First-principles data

When Ho2MgGe2 (P4/mbm) is calculated with r2SCAN, the 11 component of the elastic stiffness tensor in Voigt notation is 141 GPa, the 12 component of the elastic stiffness tensor in Voigt notation is 45.1 GPa, the 13 component of the elastic stiffness tensor in Voigt notation is 52.4 GPa, the 33 component of the elastic stiffness tensor in Voigt notation is 149 GPa, the 44 component of the elastic stiffness tensor in Voigt notation is 81.8 GPa and the 66 component of the elastic stiffness tensor in Voigt notation is 72.6 GPa.
We ran r2SCAN on YPt2AlSi (P4/nmm) and found that its 11 component of the elastic stiffness tensor in Voigt notation is 204 GPa, its 12 component of the elastic stiffness tensor in Voigt notation is 104 GPa, its 13 component of the elastic stiffness tensor in Voigt notation is 139 GPa, its 33 component of the elastic stiffness tensor in Voigt notation is 219 GPa, its 44 component of the elastic stiffness tensor in Voigt notation is 63.9 GPa and its 66 component of the elastic stiffness tensor in Voigt notation is 10.5 GPa.
When SrAg2In (P63/mmc) is calculated with r2SCAN, the 11 component of the elastic stiffness tensor in Voigt notation is 99.5 GPa, the 12 component of the elastic stiffness tensor in Voigt notation is 41.8 GPa, the 13 component of the elastic stiffness tensor in Voigt notation is 21.7 GPa, the 33 component of the elastic stiffness tensor in Voigt notation is 32.8 GPa and the 44 component of the elastic stiffness tensor in Voigt notation is 15.9 GPa.
When La2Mo2O9 (P1) is calculated with r2SCAN, the 44 component of the elastic stiffness tensor in Voigt notation is 23.7 GPa, the 55 component of the elastic stiffness tensor in Voigt notation is 17.0 GPa, the 66 component of the elastic stiffness tensor in Voigt notation is 29.4 GPa, the 14 component of the elastic stiffness tensor in Voigt notation is 0.5 GPa, the 15 component of the elastic stiffness tensor in Voigt notation is -26.2 GPa and the 16 component of the elastic stiffness tensor in Voigt notation is 13.6 GPa.
When Y2NiPtO6 (P21/c) is calculated with r2SCAN+U, the 46 component of the elastic stiffness tensor in Voigt notation is -4.2 GPa.
We ran r2SCAN+U on Ca2NiIrO6 (P21/c) and found that its 44 component of the elastic stiffness tensor in Voigt notation is 88.1 GPa, its 55 component of the elastic stiffness tensor in Voigt notation is 68.5 GPa, its 66 component of the elastic stiffness tensor in Voigt notation is 67.7 GPa, its 15 component of the elastic stiffness tensor in Voigt notation is 3.9 GPa, its 25 component of the elastic stiffness tensor in Voigt notation is -2.0 GPa and its 35 component of the elastic stiffness tensor in Voigt notation is 5.5 GPa.
We ran r2SCAN+U on Fe6OF11 (P1) and found that its 11 component of the elastic stiffness tensor in Voigt notation is 134 GPa, its 12 component of the elastic stiffness tensor in Voigt notation is 99.2 GPa, its 13 component of the elastic stiffness tensor in Voigt notation is 97.7 GPa, its 22 component of the elastic stiffness tensor in Voigt notation is 154 GPa, its 23 component of the elastic stiffness tensor in Voigt notation is 89.8 GPa and its 33 component of the elastic stiffness tensor in Voigt notation is 171 GPa.
When Mg5Pt4Zn4 (I4/m) is calculated with r2SCAN, the 11 component of the elastic stiffness tensor in Voigt notation is 124 GPa, the 12 component of the elastic stiffness tensor in Voigt notation is 88.2 GPa, the 13 component of the elastic stiffness tensor in Voigt notation is 85.6 GPa, the 33 component of the elastic stiffness tensor in Voigt notation is 120 GPa, the 44 component of the elastic stiffness tensor in Voigt notation is 38.9 GPa and the 66 component of the elastic stiffness tensor in Voigt notation is 33.5 GPa.
We ran r2SCAN on Zr6CON2 (R3) and found that its 11 component of the elastic stiffness tensor in Voigt notation is 345 GPa, its 12 component of the elastic stiffness tensor in Voigt notation is 123 GPa, its 13 component of the elastic stiffness tensor in Voigt notation is 114 GPa, its 33 component of the elastic stiffness tensor in Voigt notation is 352 GPa, its 44 component of the elastic stiffness tensor in Voigt notation is 112 GPa and its 14 component of the elastic stiffness tensor in Voigt notation is -3.5 GPa.
When Hf2Al4C5 (R-3m) is calculated with r2SCAN, the 11 component of the elastic stiffness tensor in Voigt notation is 406 GPa, the 12 component of the elastic stiffness tensor in Voigt notation is 126 GPa, the 13 component of the elastic stiffness tensor in Voigt notation is 79.1 GPa, the 33 component of the elastic stiffness tensor in Voigt notation is 406 GPa, the 44 component of the elastic stiffness tensor in Voigt notation is 136 GPa and the 14 component of the elastic stiffness tensor in Voigt notation is 9.2 GPa.
We ran r2SCAN on Be2PN3 (Cmc21) and found that its 11 component of the elastic stiffness tensor in Voigt notation is 507 GPa, its 12 component of the elastic stiffness tensor in Voigt notation is 104 GPa, its 13 component of the elastic stiffness tensor in Voigt notation is 68.8 GPa, its 22 component of the elastic stiffness tensor in Voigt notation is 501 GPa, its 23 component of the elastic stiffness tensor in Voigt notation is 72.0 GPa and its 33 component of the elastic stiffness tensor in Voigt notation is 586 GPa.
When In2(BF4)F (Cm) is calculated with r2SCAN+rVV10, the 46 component of the elastic stiffness tensor in Voigt notation is 0.7 GPa.
We ran r2SCAN on Y2Ag5Zn5 (Pmmm) and found that its 44 component of the elastic stiffness tensor in Voigt notation is 38.3 GPa, its 55 component of the elastic stiffness tensor in Voigt notation is 33.4 GPa and its 66 component of the elastic stiffness tensor in Voigt notation is 33.1 GPa.
When La4N2Te2Se (C2/m) is calculated with r2SCAN+rVV10, the 11 component of the elastic stiffness tensor in Voigt notation is 94.5 GPa, the 12 component of the elastic stiffness tensor in Voigt notation is 29.8 GPa, the 13 component of the elastic stiffness tensor in Voigt notation is 24.7 GPa, the 22 component of the elastic stiffness tensor in Voigt notation is 104 GPa, the 23 component of the elastic stiffness tensor in Voigt notation is 35.4 GPa and the 33 component of the elastic stiffness tensor in Voigt notation is 97.5 GPa.
We ran r2SCAN on Pr2Zn3Ge6 (Cmcm) and found that its 44 component of the elastic stiffness tensor in Voigt notation is 58.6 GPa, its 55 component of the elastic stiffness tensor in Voigt notation is 42.3 GPa and its 66 component of the elastic stiffness tensor in Voigt notation is 56.1 GPa.
We ran r2SCAN on TaMnRh6 (P4/mmm) and found that its 11 component of the elastic stiffness tensor in Voigt notation is 455 GPa, its 12 component of the elastic stiffness tensor in Voigt notation is 102 GPa, its 13 component of the elastic stiffness tensor in Voigt notation is 190 GPa, its 33 component of the elastic stiffness tensor in Voigt notation is 376 GPa, its 44 component of the elastic stiffness tensor in Voigt notation is 176 GPa and its 66 component of the elastic stiffness tensor in Voigt notation is 91.8 GPa.